- MgCuNiAl in F-43m, no. 216, with the lattice vectors of MgPtNiAl: GGA-PBEsol net magnetic moment μ 0.0 Bohr magnetons per atom
- NbW2B6 in R-3m, no. 166: HSE density of states within about 0.4 eV of the Fermi energy 0.279 states/eV per atom
- Sb4Se3 in R-3m, at 3 GPa: rVV10 theoretical band gap E_g 0.0 eV
- Ba5Sb2OTe in P4/mmm, no. 123: r²SCAN effective mass of electrons 0.27 m_e